Simulation summary

- Ni adatom on Pd(100): RPBE (remark: the same calculation in r2SCAN+rVV10 missed its lab check on barriers; the slab's magnetism may be an artefact) hopping diffusion barrier in the easiest direction 0.826 eV, barrier for exchange with a surface atom 0.557 eV
- aluminum nitride (AlN), B–Zr defect pair (B<sub>Al</sub>–Zr<sub>Al</sub>), charge 0, spin 1/2, about C1 symmetry, nucleus: Al with 4 N at 1.87 to 1.94 Å, 2.89 Å from the atom with the most spin: DFT-HSE06 (remark: the isotropic part lacks core polarization) isotropic ²⁷Al hyperfine coupling a -3.39 MHz, axial ²⁷Al hyperfine coupling b (A∥ = a + 2b) 2.61 MHz
- non-crystalline Ga-Zn oxide of metal composition Ga:Zn = 2:1, O atom (bonded to 3 Ga; 3.00 Å from the defect) at an O vacancy with two H 3.4 and 5.8 Å away (charge +2; as one H on metal and a hydroxyl; the missing O was bonded to 2 Ga and 1 Zn; the metals nearest to the vacant site are Ga at 1.7 Å, Ga at 2.0 Å, Zn at 2.2 Å, Ga at 3.3 Å and Zn at 3.4 Å): DFT-r2SCAN (remark: not checked against measurements; a learned potential made the glass; includes a lasting rearrangement of the glass; without the cell's charged background, about 0.2 eV higher per unit of positive charge; with the core hole its sign may differ) initial-state O 1s binding-energy shift (relative to its element's mean in the defect-free film) 0.55 eV, initial-state O 1s binding-energy shift (relative to the same atom without the defect) 0.13 eV
- polar orthorhombic HfO<sub>2</sub> (space group 29) with cation-site Sc at 6.25% and compensating O vacancies on 1.56% of the O sublattice, (111) film at +2% biaxial strain, one quasi-random Hf30Sc2O63 cell, uniform polarization reversal with oxygen crossing the cation planes, through Pbcm: DFT (LDA) (remark: not checked against measurements) switching barrier 174.9 meV per formula unit, energy of the reversed state relative to the start, with the dopants left in place -4.0 meV per formula unit, spontaneous polarization (half the charge switched along c) 69.6 μC/cm²
- 3C-SiC:Se (F-43m, [Se] = 3.0×10²¹ cm⁻³, 6.25% of C sites), periodic array of neutral dopants, at the undoped r2SCAN lattice, no spin-orbit coupling: TASK on r2SCAN geometries (remark: the same calculation in HSE06 missed its lab check) calculated change in the band gap (undoped host with as many electrons in jellium) -0.166 eV, optical effective mass (undoped host with as many electrons in jellium) 0.426 m_e, unscreened plasma energy (undoped host with as many electrons in jellium) 4.43 eV
- ZrO<sub>2</sub>, polar orthorhombic Pca21 structure, O sublattice 3.12% vacant with no charge compensation, (111) film at -2% biaxial strain, Zr32O62 cell, uniform polarization reversal with oxygen crossing the cation planes, through Pbcm: HSE06 on r2SCAN+rVV10 geometries calculated band gap (at the transition state) 2.5 eV
- m-zirconium dioxide, Nb–Y defect pair (Nb<sub>Zr</sub>–Y<sub>Zr</sub>), charge -1, spin 1/2, about C1 symmetry, nucleus: Zr with 7 O at 2.05 to 2.28 Å, 3.42 Å from the atom with the most spin: PBEsol on HSE06 geometries (remark: hardly checked against measurements for such a metal; the isotropic part lacks core polarization) axial ⁹¹Zr hyperfine coupling b (A∥ = a + 2b) -0.66 MHz
- glassy Nb<sub>2</sub>O<sub>5</sub>, reaction Nb-O + H2S → Nb-SH + H-O of one molecule with one Nb-O bond, lowest found in a search over such bonds: r2SCAN on r2SCAN+rVV10 geometries (remark: barely checked against measurements; a learned potential made the glass; probably about 0.2 eV too low, to judge by coupled cluster on molecules; the search is unsure in glasses with a metal; the molecule may have easier ways to react; the attacked bond doesn't fully break; a higher saddle may lie on the way) transition-state energy (relative to the free gas and the empty glass) 0.36 eV
- AuAl2 in Fm-3m, Hf on Au's site: DFT-r2SCAN (remark: not checked against measurements) solution energy (against bulk Hf and bulk Au) 3.91 eV
- amorphous oxide with a metal composition of In:Ga:Zn = 4:2:3, O atom (neighbours Ga at 1.88 Å (which has 4 O), Zn at 1.97 Å (4 O), Zn at 2.08 Å (4 O), In at 2.18 Å (6 O)), defect-free, quenched sample 5, 1 eV broadening, energy scale calibrated to ZnO's measured peak: r2SCAN with a full core hole (remark: such values missed their lab check; a learned potential made the glass) onset of the O K-edge absorption (where the cross-section reaches 0.25 Mb) 532.52 eV, centroid of the O K-edge absorption (over 528 to 548 eV) 538.53 eV, peak energy of the O K-edge absorption (1st of 3 peaks) 534.6 eV, peak energy of the O K-edge absorption (2nd of 3 peaks) 537.8 eV, peak energy of the O K-edge absorption (3rd of 3 peaks) 543.4 eV
- second transition state in the aqueous cleavage of the B-O bond of B(OH)2-OSi(OH)3 (a cluster model of borosilicate glass) by HF, 4 further explicit waters, etchant at 1 mol/L, associative path; at this point: H transfer: B3LYP-D4/C-PCM B-O distance (bond to the leaving group) 1.549 Å, magnitude of the imaginary frequency 522 cm-1
- Ni(111) with adsorbed cyclo-CH(CH<sub>3</sub>)CH<sub>2</sub>N(CH<sub>3</sub>)<sub>2</sub>SiHO: rev-vdW-DF2 shortest bond from adsorbate Si to surface Ni 2.19 Å, shortest bond from adsorbate H to surface Ni 1.56 Å, longest C-C bond length within the adsorbate 1.53 Å, longest C-N bond length within the adsorbate 1.49 Å, N-Si bond length within the adsorbate 2.07 Å, Si-H bond length within the adsorbate 1.79 Å
- amorphous In-Ga-Zn oxide (In:Ga:Zn = 2:1:2), In atom (bonded to 5 O; 2.52 Å from the defect) at an O vacancy with one H 3.2 Å away (charge -1; as H on metal; the missing O was bonded to 1 In, 1 Ga and 2 Zn; the metals nearest to the vacant site are Ga at 1.5 Å, In at 1.9 Å, Zn at 2.2 Å, In at 3.0 Å and In at 3.6 Å): HSE06 on r2SCAN geometries (remark: such values missed their lab check, which had only other elements; a learned potential made the glass; metals trap two of the electrons, and in HSE06 such forms are almost never as stable as charge +1; the sign means little, as η is near 1) quadrupole coupling C_Q of ¹¹⁵In -350 MHz
- bixbyite indium(III) oxide, W–O defect pair (W<sub>In</sub>–O<sub>i</sub>), charge +3, C1 symmetry, atom: the defect's O, with 1 O, 1 W and 1 In as neighbours: DFT-r2SCAN on-site force constant (stiffest axis, with all other atoms held) 29.7 eV/Å², on-site force constant (middle axis, with all other atoms held) 15.4 eV/Å², on-site force constant (softest axis, with all other atoms held) 5.49 eV/Å²
- 4H-silicon carbide, Be–Mg defect pair (Be<sub>Si</sub>–Mg<sub>Si</sub>), on the hexagonal site of Si and the hexagonal site of Si, net spin 1 μB at charge -1 and 0 μB at charge -2, in a metastable form at charge -2: DFT-HSE06 (remark: the spin is unsure; from an extrapolated curve; such barriers missed their lab check, and real ones can be far lower) classical capture barrier from the configuration-coordinate curves (hole capture at charge -2) 0.59 eV
- F on S's site beside a vacancy of S across the layer in free-standing monolayer 2H-WS2: DFT-HSE06 (remark: the same atoms are lower as another defect; such sites, shapes and spins missed their lab check) net spin moment (charge +1) 0.0 μB, distance from the F atom to its nearest neighbour, W (charge +1) 2.18 Å, Bader charge of the F atom (charge +1) -0.72 e, net spin moment (charge 0) 1 μB, distance from the F atom to its nearest neighbour, W (charge 0) 2.17 Å, Bader charge of the F atom (charge 0) -0.73 e
- zinc-blende InP in F-43m, interstitial Ca, in the lowest form on its migration path: DFT-HSE06 (remark: a rival form or path lies close; the same calculation in r2SCAN missed its lab check) relaxation volume (charge +2, Fermi level at the valence band top) 29.5 Å³, relaxation volume (charge +2, Fermi level at the conduction band bottom) 57.9 Å³
- CH<sub>3</sub>OH on the methylcyclopentadienyl-modified Ir(211) slab (initial MeCp surface density 1.6 per nm²), 1.82 nm² cell: RPBE//rev-vdW-DF2 (remark: the same calculation in rev-vdW-DF2 missed its lab check on clean surfaces) adsorption energy (negative if bound) -0.07 eV
- non-crystalline Ga-Zn oxide of metal composition Ga:Zn = 5:1, O atom (neighbours Ga at 1.83 Å (which has 4 O), Ga at 1.88 Å (5 O), Zn at 2.04 Å (5 O), Ga at 2.13 Å (5 O)), defect-free, quenched sample 6, 1 eV broadening, energy scale calibrated to ZnO's measured peak: r2SCAN with half a core hole (remark: not checked against measurements; a learned potential made the glass) peak cross-section of the O K-edge absorption (1st of 2 peaks) 1.29 Mb, peak cross-section of the O K-edge absorption (2nd of 2 peaks) 1.04 Mb
- (10-10) surface of fluorinated wurtzite-type ZnO, 11.9 F atoms/nm², ligand transfer F* + Al(C2H5)3 → C2H5* + AlF(C2H5)2, which hands C2H5 to a top Zn atom (originally bonded to 4 F and 1 O), 1.34 nm² cell: RPBE//r2SCAN+rVV10 (remark: r2SCAN+rVV10 missed its lab check on barriers; a higher saddle may lie on the way; a lower path may exist; a more strongly bound state lies off this path; its electronic state is in doubt; the surface is metastable, as it has a lower form) overall barrier (largest rise from any state to a later one, desorption included) 0.38 eV
- (111)-oriented bixbyite Y<sub>2</sub>O<sub>3</sub> with a clean surface, reaction YCl3* + THF(g) → YCl3(THF)* at a top Y atom (originally bonded to 5 O), 1.94 nm² cell: ωB97M-V//r2SCAN+rVV10 (remark: not checked against measurements; a state may be metastable) reaction energy of the ligand's uptake -0.57 eV
- amorphous oxide with a metal composition of In:Ga:Zn = 2:3:1, Ga atom (neighbours O at 1.88, 1.91 and 1.91 Å; nearest metal Zn at 2.66 Å; 3.56 Å from the defect) with the most spin in its sphere at an O vacancy holding one H (charge 0; as H on metal; the missing O was bonded to 1 In, 2 Ga and 1 Zn; nearest metals Ga at 1.8 Å, Ga at 2.2 Å, In at 2.4 Å, Zn at 2.9 Å and Ga at 3.6 Å): HSE06 on r2SCAN geometries (remark: a learned potential made the glass; it may ionize in a larger cell; this form is never the stable one in HSE06) net s spin on the atom (in its PAW sphere) 0.163 electrons, net p spin on the atom (in its PAW sphere) 0.079 electrons, net d spin on the atom (in its PAW sphere) 0.011 electrons
- HCOOH(a) → COOH(a) + H(a) on Rh(211) precovered with 1.7 hexafluoroacetylacetonato ligands/nm², 1.78 nm² cell, hfac: hexafluoroacetylacetonate: rev-vdW-DF2 (remark: not checked against measurements; the layer has a lower arrangement that the search missed; the search may have missed a lower arrangement of the layer) reaction energy (each species adsorbed separately) -0.65 eV
- gas-phase reaction TaMe5 + H2O → TaMe4(OH) + CH4: transition-state theory on CCSD(T)//PBE0-D3(BJ) (remark: not checked against measurements; the barrier from the reactants' complex may be much higher) log10 of the rate per molecule in s⁻¹ under 100 Pa of the co-reactant (200 °C) 0.3, log10 of the rate per molecule in s⁻¹ under 100 Pa of the co-reactant (300 °C) 0.6, log10 of the rate per molecule in s⁻¹ under 100 Pa of the co-reactant (400 °C) 0.8